Simulation summary

Task: estimate the DFT-HSE06 result for a vacancy on the O sublattice (VO) in monoclinic Ga2O3 (O site with 3 Ga ligands, mean bond length 1.91 Å, net spin moment 0 μB when the charge is +2 and 1 μB when it is +1, metastable geometry at charge +2) (remark: one charge is never the lowest (negative U)).
Answer: charge-state transition level (2+/+) referenced to the VBM 3.15 eV and charge-state transition level (2+/+) under the CBM 1.06 eV

Q: What does transition-state theory on rev-vdW-DF2//r2SCAN+rVV10 (no better than guessing on published processes) give for the initial uptake of MoCl5 after the inhibitor ethanol (100 Pa; a layer with a one-molecule gap in each cell wherever it stays) on uncovered Mo(110) compared with a NH2/NH3 (3:1)-terminated AlN(0001) surface, one group per top Al atom (10 Pa precursor partial pressure) (remark: this method missed its lab check on sticking probabilities; first steps on ideal surfaces, not a film's selectivity; this approach missed its lab check on selectivity; uptake on AlN may be too low; uptake on Mo(110) is rough)?
A: The log10 of the uptake rate ratio of Mo(110) to AlN at 250 °C is 4.6, the log10 of the uptake rate ratio of Mo(110) to AlN at 400 °C is 4.7 and the log10 of the uptake rate ratio of Mo(110) to AlN at 550 °C is 4.7.

Task: estimate the r2SCAN on r2SCAN+rVV10 geometries result for a free-standing (001) film of 6 cation layers cut from anatase (I41/amd) TiO2 (2×2 cell, with 1 NH3 taken up on each face per 57 Å² cell) (remark: not checked against measurements).
Answer: γ_surf (mean of both faces, relative to the crystal and free NH3 at 0 K) 0.87 J m⁻² and ΔE per adsorbed NH3 with respect to the clean film (negative when adsorption is favored) -1.079 eV

Task: estimate the harmonic transition-state theory on optB88-vdW//rev-vdW-DF2 result for the reaction HCOOH* → HCOO* + H* on W(110) (remark: the same calculation in rev-vdW-DF2 missed its lab check on barriers).
Answer: log10(k_1/s⁻¹), forward step, T = 200 °C 6.5, log10(k_1/s⁻¹), forward step, T = 300 °C 7.7, log10(k_1/s⁻¹), forward step, T = 400 °C 8.5, log10 k_b (s⁻¹ per site, unit coverages) at 300 °C -2.5 and log10 of the probability of reaction per surface impingement from the gas at 300 °C 0.0

Task: estimate the optB88-vdW//rev-vdW-DF2 result for the conversion of one adsorbed N2H4 to 2 adsorbed NH2 species on the iridium (111) surface precovered by NH at an areal density of 7.8 per nm² (1.03 nm² surface supercell) (remark: the same calculation in rev-vdW-DF2 missed its lab check on clean surfaces' barriers; the barrier may be too high, as the path starts above the reactants' lowest state; the layer rearranges into a higher form than its reference, and a lower one may exist).
Answer: reverse activation energy relative to the separately adsorbed products 1.39 eV and E_TS(covered) − E_TS(clean), both relative to the gas phase 1.29 eV

Q: What does DFT-r2SCAN give for InP in F-43m (in compression along [100], other stresses relaxed)?
A: The lateral strain ε_lat normal to the plane containing the load axis and [010] at 0.8% longitudinal compressive strain is 0.3 %, the lateral strain ε_lat normal to the plane containing the load axis and [010] at 2% longitudinal compressive strain is 0.7 %, the lateral strain ε_lat normal to the plane containing the load axis and [010] at 4% longitudinal compressive strain is 1.5 %, the lateral strain ε_lat normal to the plane containing the load axis and [010] at 6% longitudinal compressive strain is 2.2 %, the lateral strain ε_lat normal to the plane containing the load axis and [010] at 8% longitudinal compressive strain is 3.1 % and the lateral strain ε_lat normal to the plane containing the load axis and [010] at 10% longitudinal compressive strain is 3.9 %.

Q: What does RPBE//r2SCAN+rVV10 give for a clean Rh(111) slab (surface unit cell of 0.75 nm²) (remark: r2SCAN+rVV10's magnetism here may be an artefact)?
A: The work function is 4.99 eV.

Q: What does optB88-vdW//r2SCAN+rVV10 give for the reaction RuO4 → RuO3* + O* at a full inhibitor layer of 1,3-dimethylimidazol-2-ylidene (bound by IMe → C5H7N2* + ½ H2; 3.4 per nm²), less one molecule per cell, on clean TiN(100) surface (1.78 nm² surface unit cell) (remark: not checked against measurements; from a constrained structure, not a true saddle; its electronic state is in doubt; other bonds change too)?
A: The transition-state energy relative to the separated reactants is -7.00 eV and the ΔE‡ shift of the TS level by the inhibitor (inhibited − uninhibited, best site on each) is -0.94 eV.

Task: estimate the r2SCAN+rVV10 result for rock salt-type AlN:Ca,Si (4.17% Ca, 4.17% Si, relative to all cations) (cell and ions relaxed to zero stress, single Al44Ca2Si2N48 SQS cell).
Answer: Q_Bader(Al), mean 2.54 e, Q_Bader(Si), mean 3.13 e, Q_Bader(Ca), mean 1.36 e and Q_Bader(N), mean -2.52 e

Task: estimate the r2SCAN-D4/SMD//B3LYP-D4 result for the aqueous cleavage of the Ge-O bond of GeH(GeH3)2-OH (a cluster model of germanium) by HCl (3 further explicit waters, etchant at 1 mol/L, its parts already together, associative path) (remark: this method missed its lab check; no saddle was found, so a constrained structure stands in for it).
Answer: free energy of the second transition state (Ge–O bond breaking) relative to the isolated reactants at 25 °C 3.5 kJ mol⁻¹

Q: What does scalar-relativistic r2SCAN give for an isolated pair of neutral C and I atoms (lowest electronic state found) (remark: the basis may hold a barely bound electron too tightly)?
A: The ε_HOMO(R = 0.15 Å) is -0.79 eV.

Task: estimate the ωB97M-V//ωB97X-D3(BJ) result for gaseous Sb(NMe2)3 (name: tris(dimethylamido)antimony).
Answer: N 2p weight in the hole orbital created by vertical ionization 77 %, H 1s weight in the hole orbital created by vertical ionization 18 % and root-mean-square radius of the orbital emptied on vertical ionisation 2.3 angstrom

Q: What does rev-vdW-DF2 give for solid Ta2(NEt2)4Cl6 (molecular solid, P-1, 2 f.u. per primitive cell)?
A: The mean Ta–Cl bond distance is 2.503 angstrom, the mean Ta–N bond distance is 1.958 angstrom, the shortest intermolecular chlorine–hydrogen contact distance is 2.75 angstrom, the nearest H–H distance between neighbouring molecules is 2.15 angstrom and the shortest intermolecular chlorine–carbon contact distance is 3.51 angstrom.

Task: estimate the ωB97X-D3(BJ) result for gaseous RuH2(CO)2 (name: dicarbonyldihydridoruthenium).
Answer: centre-to-ligand Ru–H distance 1.547 angstrom, centre-to-ligand Ru–C distance 1.920 angstrom, carbon–ruthenium–carbon angle 159 degrees, smallest carbon–ruthenium–hydrogen angle 82 degrees, θ_max(C–Ru–H) 83 degrees and hydrogen–ruthenium–hydrogen angle 89 degrees

Q: What does DFT-r2SCAN give for Si substituting for Ti at the coincidence interface of C54 TiSi2(001) with Ru(0001) (substituting on the most compressed Ti site, one antisite atom per 0.79 nm², matched at 1:3 surface cells, rotated by 29.9°, Ru strained by 2% and 1.4%, with a the shortest axis and c the longest) (remark: not checked against measurements; an idealized interface, with no sites tried inside the Ru)?
A: The segregation energy from substitutional solution in the TiSi2 bulk (negative when the solute is bound) is -2.65 eV.

Q: What does rev-vdW-DF2 give for the band of the symmetric Ge-H stretch of GeH3 bonded to Si (one mode per cell) at the reacting site before the step GeH3* → GeH* + H2(g) (at two bonded surface atoms (Si-GeH3 and Si-H)) on H-terminated Si(110) (apart from the reaction site) (1.3 nm² supercell)?
A: The harmonic frequency is 2032 1/cm.

Task: estimate the transition-state theory on r2SCAN+rVV10 result for the reaction NH2* + H* → NH3(g) (recombinative desorption) at two neighbouring top atoms (Ga-NH2 and Ga-H) on H/In0.25Ga0.75N(0001), with the reaction site excluded from the H coverage (three out of four top-layer atoms carry H, 1.11 nm² simulation cell) (remark: this method missed its lab check on barriers; one random arrangement of the alloy; the products lie above the transition state).
Answer: log10 of the rate constant in s⁻¹ at 700 °C 6.1, log10 of the rate constant in s⁻¹ at 900 °C 7.3 and log10 of the rate constant in s⁻¹ at 1100 °C 8.2

Q: What does rev-vdW-DF2//r2SCAN+rVV10 give for the reaction [C5H7O2]* + HfCp2Cl2 → Cl* + [C5H7O2]Hf(C5H5)2Cl* (HfCp2Cl2 = dichlorobis(cyclopentadienyl)hafnium) at a full inhibitor layer of acetylacetone (enol) (bound by Hacac → C5H7O2* + ½ H2; 2.7 per nm²) on bare Cu(111) (1.48 nm² cell) (remark: not checked against measurements; a higher saddle may lie on the way; an unconfirmed saddle)?
A: The transition-state energy relative to the separated reactants is 0.21 eV and the ΔE‡ (from the adsorbed state) is 0.88 eV.

Q: What does r2SCAN-D4/SMD//B3LYP-D4 give for the aqueous cleavage of the Si-O bond of SiF3-OSi(CH3)3 (a cluster model of a silylated oxide or low-k film) by water (3 additional explicit water molecules, pure water, associative mechanism) (remark: this method missed its lab check; a lower path may exist)?
A: The ΔG‡(25 °C, largest rise from reactants or any earlier minimum) is 67.0 kJ mol⁻¹ and the log10 of the per-bond transition state theory rate in s⁻¹ at 25 °C in pure H2O is 1.1.

Q: What does PBEsol + transition-state theory with r2SCAN vibrations give for a vacancy on the Al sublattice (VAl) in Zr4Al3 in P6/mmm, hexagonal (remark: the same calculation in r2SCAN missed its lab check on diffusion in compounds)?
A: The log10 of the basal-plane defect diffusion coefficient in cm²/s at 300 °C is -11.0.

Q: What does RPBE//PBE0-D3(BJ) give for the gas-phase reaction Si(CH3)3(OC(CH3)(CHC(CH3)(O))) → Si(CH2)(CH3)(OC(CH3)(CHC(CH3)(O))) + CH4 (remark: not checked against measurements)?
A: The Δ_rH(298 K) is 94.8 kJ mol⁻¹.

Q: What does HSE06 on r2SCAN geometries give for an O atom (bonded to 1 In, 1 Ga and 2 Zn at 1.87 to 2.24 Å) in InGaZnO4 (amorphous, low density, 5.24 g/cm³) (non-defective cell, melt-quench realization 8) (remark: such values missed their lab check; a learned potential made the glass)?
A: The ¹⁷O NMR quadrupolar coupling parameter C_Q is -2.58 MHz.

Task: estimate the DFT-r2SCAN result for O-site F in amorphous Ga-Zn mixed oxide ([Ga]:[Zn] = 2:1) (charge: +1, species: fluoride, F neighbors: Ga 1.92 Å, Ga 1.94 Å) (remark: a learned potential made the glass).
Answer: highest harmonic wavenumber of the defect with the host atoms frozen 427 1/cm and AIM charge q(F) of that atom -0.78 e

Task: estimate the DFT-HSE06 result for Ga on the N site (GaN) in GaN (charge -1, spin 1/2, about Cs symmetry, nucleus: Ga with 4 N at 1.91 to 1.95 Å, 4.94 Å from the atom with the most spin, mean of 2 alike).
Answer: C_Q(⁶⁹Ga) 6.15 MHz, asymmetry parameter of the electric-field-gradient (EFG) tensor 0.67, site spin magnetisation (Voronoi-cell integration) 0.006 electrons, PAW-sphere s spin population of the atom 0.002 electrons, spin-up minus spin-down p occupation in the atom's PAW sphere 0.004 electrons and atomic d spin population ρ_d (PAW sphere) 0.001 electrons